HfSnGe2O8 (I-4) / HSE06 / calculated band-gap energy 4.25 eV
RaAuSF (P4/nmm) / HISS / calculated band-gap energy 1.63 eV